First-principles data

r²SCAN+rVV10 gives CuV9 (Cmmm) an average DOS within approximately ±0.2 eV of the Fermi level of 1.302 states/eV per atom.

SCAN+rVV10 gives a (110) slab of SnMoTi (I4/mmm) (8.9 Å film) an average DOS within approximately ±0.2 eV of the Fermi level of 0.943 states/eV per atom.

r2SCAN meta-GGA gives a (10-10) slab of PtCo2Te6 (P-31m) (11.6 Å film) an average DOS within approximately ±0.2 eV of the Fermi level of 0.556 states/eV per atom.

HSE06 hybrid DFT predicts that the (10-10) surface of Mg3Y2Au4 (P-3m1) (12.3 Å film) (remark: doubtful: the cell's symmetry or starting geometry may have kept it from a lower structure) has an average DOS within approximately ±0.2 eV of the Fermi level of 0.460 states/eV per atom.

DFT (PBEsol) predicts that a (100) slab of PdLaGe2Si (I4mm) (11.1 Å film) has an average DOS within approximately ±0.2 eV of the Fermi level of 0.412 states/eV per atom.

HSE06 hybrid DFT predicts that the (001) surface of Ti2TaW2Mo4 (C2/m) (13.4 Å film) has an average DOS within approximately ±0.2 eV of the Fermi level of 0.692 states/eV per atom.

HISS predicts that a (001) slab of NiCa2 (Cmcm) (9.9 Å film) has an average DOS within approximately ±0.2 eV of the Fermi level of 0.525 states/eV per atom.

BLYP gives a (110)-oriented film of CuScY (about 12 Å thick (on the ordered crystal's own axes), with Zn for the outermost Cu) an average DOS within approximately ±0.2 eV of the Fermi level of 1.448 states/eV per atom.

r2SCAN meta-GGA predicts that a (110)-oriented film of BiAgMg (about 12 Å thick, with Au for the outermost Ag) has an average DOS within approximately ±0.2 eV of the Fermi level of 0.227 states/eV per atom.

r2SCAN meta-GGA gives a (001) slab of NbTiSi4 (C2/m) (14.3 Å film) an average DOS within approximately ±0.2 eV of the Fermi level of 0.438 states/eV per atom.

HSE06 hybrid DFT gives a (111) slab of L1₂-ordered AgPd3 (4.5 Å film) (remark: doubtful) an average DOS within approximately ±0.2 eV of the Fermi level of 0.929 states/eV per atom.

DFT (PBEsol) gives a (10-10) slab of NiZr2P2 (P63/mmc) (13.0 Å film) an average DOS within approximately ±0.2 eV of the Fermi level of 0.356 states/eV per atom.

DFT-LDA predicts that a (10-10) slab of Cu3Co2Zr3 (P-62m) (5.7 Å film) has an average DOS within approximately ±0.2 eV of the Fermi level of 0.911 states/eV per atom.

HSE06 hybrid DFT gives a (100) slab of WNbB (Cmcm) (6.5 Å film) an average DOS within approximately ±0.2 eV of the Fermi level of 0.519 states/eV per atom.

mBEEF predicts that CuZr2Hf (P4/mmm) has an average DOS within approximately ±0.2 eV of the Fermi level of 0.784 states/eV per atom and a Fermi-surface average of v_F of 2.863 10⁵ m/s.

HSE06 hybrid DFT predicts that the (10-11) surface of Pt2CuIn4 (R-3m) (11.0 Å film) has an average DOS within approximately ±0.2 eV of the Fermi level of 0.334 states/eV per atom.